DFT results

## ordered Ba₀.₂Sr₀.₈Sc₂Zr₂Sb₂S (I4/m, No. 87)
r2SCAN results
E_surf for the lowest-energy termination of the most easily formed face: 0.46 J m-2
work function of the most stable termination of the lowest-energy surface: 1.24 eV